| Crystal | Symmetry | System | Theory | Surface energy [J/m²] |
|---|---|---|---|---|
| BaB₂O₄ | R3̄c | (0001) surface, Ba termination above B₃O₆ | r2SCAN | 0.47 |
| Bi₂Ti₄O₁₁ | C2/m | (010) surface, Bi₂Ti₄O₁₁ termination above Bi₂Ti₄O₁₁ | r2SCAN | 0.84 |
| RbCaFe4As4 | P4/mmm | (101) surface, ending in As over As and Fe | r2SCAN | 0.77 |
| hexagonal InGaO3 | P63/mmc | (10-11) surface, ending in half a plane of In over 2 O | r2SCAN | 1.47 |
| Ir₄Si₅ | P2₁/m | (100) surface, Si termination above IrSi | r2SCAN | 2.06 |
| C₈HN₄O₂Rb | P2₁/c | (100) surface, a half-occupied layer of OH termination above a half-occupied layer of RbCN₂, a half-occupied layer of CN, a half-occupied layer of C, a half-occupied layer of CO, a half-occupied layer of CN, a half-occupied layer of C, a half-occupied layer of C, a half-occupied layer of CN, a half-occupied layer of CO, a half-occupied layer of C, a half-occupied layer of CN, a half-occupied layer of RbCN₂, a half-occupied layer of OH and OH | r2SCAN+rVV10 | 0.22 |
| Ca₂Au₂Pb | P4/mbm | (100) surface, a half-occupied layer of Pb termination above Au | r2SCAN | 0.81 |
| Heusler Rh₂MnGe | Fm3̄m | (100) surface, a half-occupied layer of MnGe termination above 2 Rh | r2SCAN | 1.92 |